Computed values

Task: estimate the HSEsol result for K2SiTe4 in P2_1/c.
Answer: calculated Eg 2.22 eV